Simulation summary

r²SCAN+rVV10 gives the band of the bend of CH bonded to two C and Ru (the 5th highest in wavenumber of 6 such; one mode per cell) at the reacting site before the step C5H5* → C5H4* + H* (earlier: Cp is adsorbed alone) on bare Ru(0001) surface (simulation cell of 1.0 nm²) (remark: not checked against measurements) an integrated IR absorption intensity per cell, polarised along the surface normal of 0.0 km/mol.
r2SCAN predicts that an O atom (bonded to 1 Ga and 3 Zn at 1.87 to 2.15 Å) in a-Ga-Zn-O (cation ratio Ga:Zn = 1:5) (quenched sample no. 5, free of defects) (remark: such values missed their lab check; a learned potential made the glass) has a nuclear quadrupole coupling constant C_Q of ¹⁷O of 3.03 MHz and a quadrupolar asymmetry of 0.73.
HSE06 gives Sn on Ge's site next to interstitial H in diamond-cubic Ge (space group Fd-3m) (at the measured lattice, charge 0, spin 1/2, about C3v symmetry, nucleus: Ge with 4 Ge at 2.44 to 2.45 Å and 1 H at 2.77 Å, 3.97 Å from the atom with the most spin, mean of 3 alike) (remark: this charge is never the stable one; sensitive to the k-mesh; the isotropic part lacks core polarization) a germanium-73 hyperfine tensor eigenvalue closest to zero of -21.7 MHz, a principal HFCC A(⁷³Ge), intermediate in magnitude of -21.9 MHz and a largest-magnitude principal value of the ⁷³Ge hyperfine tensor of -29.4 MHz.
HSE06-D3(BJ)//r²SCAN+rVV10 with a ωB97M-V cluster correction predicts that the reaction Zr-O-H* + SiH3(NiPr2) → Zr-O-SiH3* + HNiPr2 (next cycle's ligand exchange; following O-H* + ZrCl4 → O-ZrCl3* + HCl and then O-ZrCl3* + H2O → O-ZrCl2(OH)* + HCl and then O-ZrCl2(OH)* + H2O → O-ZrCl(OH)2* + HCl and then O-ZrCl(OH)2* + H2O → O-Zr(OH)3* + HCl; the grafted Zr is bonded to one O and one OH of the surface) on OH-terminated α-cristobalite SiO2(101) with 4.9 OH nm⁻² as single silanols (simulation cell of area 1.63 nm²) (remark: r2SCAN+rVV10 missed its lab check on barriers; a higher saddle may lie on the way; the by-product is still bonded) has a reverse activation energy relative to the adsorbed products of 0.65 eV and an overall ΔE‡ including the desorption step (greatest rise from any state to any that follows it) of 0.64 eV.